DFT results

DFT-r2SCAN gives a Ga atom (bonded to 5 O; to 4 O without the defect; 3.99 Å from the defect) at an O vacancy holding one H (charge -1; as H on metal; the missing O was bonded to 1 In and 3 Zn; nearest metals Zn at 1.7 Å, Zn at 1.9 Å, In at 2.0 Å, Zn at 2.1 Å and Zn at 3.3 Å) in amorphous In-Ga-Zn oxide (In:Ga:Zn = 3:1:2) (remark: not checked against measurements; a learned potential made the glass; it may ionize in a larger cell; metals trap two of the electrons, and in HSE06 such forms are almost never as stable as charge +1; without the cell's charged background, about 0.2 eV higher per unit of positive charge; with the core hole its sign may differ) an initial-state contribution to the Ga 1s binding energy shift from the average over Ga atoms in the defect-free film of -0.42 eV and an initial-state Ga 1s core-level binding energy shift relative to the same atom in the defect-free structure of -0.21 eV.
DFT-r2SCAN predicts that a Ga atom (bonded to 4 O; 3.01 Å from the defect) at an O vacancy holding two H (charge 0; as two H on metals; the missing O was bonded to 1 Ga and 2 Zn; nearest metals Ga at 1.9 Å, Zn at 1.9 Å, Zn at 2.1 Å, Zn at 3.1 Å and Ga at 3.3 Å) in amorphous In-Ga-Zn-O (In:Ga:Zn = 1:1:2) (remark: not checked against measurements; a learned potential made the glass; with the core hole its sign may differ) has an initial-state contribution to the Ga 1s binding energy shift from the average over Ga atoms in the defect-free film of -0.21 eV and an initial-state Ga 1s core-level binding energy shift relative to the same atom in the defect-free structure of 0.00 eV.